Computed values

HSE predicts that the C interstitial near the SiO2/4H-SiC(1-100) interface (within the a-SiO2 film, 5.7 Å away from interface no. 1, (1 O, 1 Si)-coordinated at net charge +2, (1 O, 2 Si)-coordinated at net charge -2) (remark: one site in one model; one charge is only metastable; includes a wider rearrangement of the stack; the defect moves or rebonds away from this site; this method missed its lab check; includes rebonding) has an E_vert(-2 → -1) − E_V in 4H-SiC of 3.10 eV, a lattice relaxation energy following the vertical -2 → -1 transition of 1.35 eV and a 1D configuration coordinate offset ΔQ, charge states -1/-2 of 17.7 amu^½ Å.